First-principles data

[r²SCAN] YNi5B2 (Immm): E_form = -0.43 eV/atom
[r²SCAN] VCrAlC (P-3m1): E_form = -0.35 eV/atom
[r2SCAN+rVV10] Ba2BiInSe5 (#36): E_form = -1.45 eV/atom
[r²SCAN] HfPTi (#62): E_form = -1.21 eV/atom
[r2SCAN+rVV10] Rh3InSnSe2 (R-3m): E_form = -0.50 eV/atom
[r²SCAN] Al3Ni2Y (#63): E_form = -0.64 eV/atom
[r2SCAN+rVV10] AuLaSc (#129): E_form = -0.67 eV/atom
[r²SCAN] BiSc3O6 (R-3): E_form = -3.03 eV/atom
[r2SCAN+rVV10] CdHg2STe2 (#156): E_form = -0.30 eV/atom
[r²SCAN] Ni3Pt4W2 (#12): E_form = -0.25 eV/atom
[r²SCAN] LiRh31 (#221): E_form = -0.01 eV/atom
[HSEsol] Al4Cu8In4OTe15 (#1): E_form = -0.48 eV/atom